First-principles data

cubic Cs$_{3}$ScF$_{6}$ (Fm$\bar{3}$m, no. 225) | DFT (r2SCAN) | volume: 22.3 Å³ per atom
tetragonal YZnIn$_{6}$ (P4/mmm, no. 123), neutral Zn-on-Y antisite, 32-atom cell, from the pure elements | MACE-MPA-0 (machine-learned potential) | defect formation energy: 1.97 eV
PbMnBr4 (P2/m) | PBEsol+DMFT | largest lasting moment of a d shell in the paramagnet: 4.883 μB | largest instantaneous moment of a d shell: 4.894 μB
Cd4HgZnS6 (P3m1), neutral Hg-on-S antisite (site 5 of 6), 36-atom cell, from the pure elements | r2SCAN+D3(BJ)-ATM | defect formation energy: 4.28 eV
monoclinic BaMnAs$_{2}$O$_{8}$ (C2/m, no. 12), (100) slab, 4.0 Å film | DFT (r2SCAN) (remark: not the ground state) | mean distance to the nearest neighbour: 1.797 Å | distance between the film's outermost nuclei: 3.267 Å | shortest distance between two atoms: 1.650 Å
triclinic ordered Ta$_{0.5}$Nb$_{0.5}$P$_{2}$ (P$\bar{1}$, no. 2) | DFT-PBEsol | volume: 15.6 Å³ per atom
monoclinic YAg$_{7}$Al$_{5}$ (C2, no. 5), neutral Ag-on-Al antisite (site 1 of 3), 26-atom cell, from the pure elements | hybrid DFT (HSE06) (remark: doubtful: it includes the strain energy of another functional's geometry) | defect formation energy: 0.01 eV
chalcopyrite CdGeAs$_{2}$, Mg replacing Cd, 1 in 8 | DFT (r2SCAN) | lattice constant a: 5.987 Å | lattice constant c: 11.26 Å | mean distance from the doped site to its 4 nearest neighbours: 2.612 Å | change in volume per atom: -0.341 %
monoclinic ordered In$_{0.25}$Al$_{0.75}$Sb (Cm, no. 8), (010) slab, 6.6 Å film | PET-OMat-S (machine-learned potential) | surface energy: 0.49 J/m²
monoclinic Ba$_{2}$FeSe (P2$_{1}$/m, no. 11) | DFT (r2SCAN) | theoretical band gap: 0.00 eV
trigonal Ni$_{3}$CuAl$_{6}$ (P3m1, no. 156) | r2SCAN+SOC | density of states within about 0.4 eV of the Fermi level: 0.215 states/eV per atom
orthorhombic HfFe$_{6}$Ga$_{6}$ (Immm, no. 71), neutral vacant Ga site (site 3 of 3), 26-atom cell, from the pure elements | PET-OMat-S (machine-learned potential) | defect formation energy: 2.30 eV
monoclinic Sn$_{5}$Ge$_{5}$Si$_{2}$ (Pm, no. 6), Sb replacing Ge (next to 2 Ge and 2 Sn), 1 in 10 | DFT (LDA) (remark: doubtful: it includes the strain energy of another functional's geometry) | substitution energy: 0.42 eV
tetragonal TaV$_{2}$Fe$_{3}$ (P4/mmm, no. 123) | DFT-PBEsol | density of states within about 0.2 eV of the Fermi level: 0.837 states/eV per atom | shear modulus (Hill average): 102.3 GPa | Young's modulus (Hill average): 270.8 GPa | elastic constant C11: 445.7 GPa | elastic constant C12: 159.4 GPa | elastic constant C13: 166.7 GPa
Sr4PSe2 (Cmcm) | r2SCAN+SOC | density of states within about 0.4 eV of the Fermi level: 0.416 states/eV per atom
triclinic V$_{3}$Mn$_{2}$ReCo$_{3}$Pt$_{3}$ (P$\bar{1}$, no. 2) | DFT (r2SCAN) (remark: doubtful) | mean distance from Re to its 12 nearest neighbours: 2.661 Å
tetragonal Pt$_{3}$CuAl$_{2}$ (P4/mmm, no. 123) | DFT-PBEsol | density of states within about 0.4 eV of the Fermi level: 0.306 states/eV per atom
orthorhombic CuFe$_{2}$S$_{3}$ (Pnma, no. 62), neutral H interstitial defect, 24-atom cell | DFT (r2SCAN) (remark: doubtful) | spin polarisation near the Fermi level: -2.48 % | net spin moment of the cell: 1.919 μB | largest spin moment on one atom: 2.786 μB
cubic LaIr$_{2}$ (Fd$\bar{3}$m, no. 227) | r2SCAN+rVV10 | energy of formation: -0.77 eV per atom
triclinic Ga$_{3}$Al$_{2}$BAs$_{6}$ (P1, no. 1), Zn replacing Al (site 1 of 2), 1 in 4 | DFT (r2SCAN) | substitution energy: 1.13 eV
tetragonal BeHg$_{3}$Te$_{4}$ (I$\bar{4}$2m, no. 121) | hybrid DFT (HSE06) | energy of formation: -0.31 eV per atom
monoclinic ordered Sn$_{0.5}$Ge$_{0.1}$Si$_{0.4}$ (Cm, no. 8), neutral Ge self-interstitial, 30-atom cell | DFT (r2SCAN) | largest shift of a host atom: 0.134 Å
hexagonal Sc$_{3}$Ir$_{2}$NiSn$_{3}$ (P$\bar{6}$2m, no. 189) | v2-sregTM (remark: doubtful) | density of states within about 0.4 eV of the Fermi level: 0.307 states/eV per atom
monoclinic GdSbO$_{4}$ (P2/c, no. 13) | DFT-PBEsol | bulk modulus: 130 GPa